Calculated properties

CrTiC$_{2}$ [R3m, rhombohedral] by DFT-r2SCAN -> formation energy from the elements -0.4 eV/atom
Ru$_{2}$Si [Fm-3m, cubic], under 8 GPa by CHGNet 0.3.0 (machine-learned potential) (remark: without LO-TO splitting) -> top zone-centre optical mode 306 1/cm
Al$_{2}$BP$_{2}$As [P3m1, trigonal], -1.5% (10-10) biaxial strain by DFT-PBEsol -> volume 18 Å3/atom
La$_{2}$O$_{2}$Se (lanthanum oxyselenide) [I4/mmm, tetragonal], ε$_{biax}$ = +1% in the (001) plane, all other strains zero by r²SCAN+rVV10 -> calculated lowest direct bandgap 2.990 eV
Cu$_{2}$CoCa [R3m, rhombohedral] by r²SCAN+rVV10 -> average DOS within approximately ±0.2 eV of the Fermi level 0.560 states/eV per atom, ⟨v$_{F}$⟩ 4.442 10⁵ m/s, spin polarisation near the Fermi level -30.75 %, maximum local spin moment 1.820 μB
Pb4ZnS4Te [Imm2] by DFT (LDA) -> volume 31 Å3/atom
ordered Sn$_{0.625}$Si$_{0.375}$ [Cm, monoclinic] by PET-OMAD-S (machine-learned potential) (remark: without LO-TO splitting) -> top zone-centre optical mode 334 1/cm
Rb2SrCdAs2 [P-4m2] by LDA (VWN) -> calculated band-gap energy 0.3 eV
spinel MgSc2Se4 [Fd-3m] by DFT-HSE06 -> formation energy from the elements -1.8 eV/atom
Zn$_{2}$CdSeTe$_{2}$ [P2, monoclinic], +2.4% uniaxial strain parallel to [010] by DD-PBE0 -> calculated lowest direct bandgap 0.839 eV
PbLaSbO$_{6}$ [P312, trigonal] by DFT-PBEsol -> calculated lowest direct bandgap 2.295 eV
Ga$_{2}$TiMg [P4/mmm, tetragonal], at the lattice parameters of MgZrGa$_{2}$ by DFT-PBEsol -> electron-phonon resistivity at 300 K 15 μΩ-cm